First-principles data

Crystal  Symmetry  Case  Functional  Remark  Result
MoS<sub>2</sub>Se<sub>2</sub>W  Cm, monoclinic  -  PBE+D3(BJ)  -  ε(0) 13.6
ordered FeSn<sub>0.5</sub>Si<sub>0.5</sub>  P-6m2, hexagonal  -  revTPSS  doubtful: it includes the strain energy of another functional's geometry  heat of formation -0.10 eV/atom
Nb (niobium metal)  -  at 15 GPa  DFT-PBE  -  density of states N(E) averaged over approximately E<sub>F</sub> ± 0.2 eV 1.427 states/eV per atom; ⟨v<sub>F</sub>⟩ 5.908 10⁵ m/s
PbZrO3  Amm2  -  DFT-PBEsol  -  relative energy E<sub>rel</sub> (reference: Pm-3m structure) -46.00 meV atom⁻¹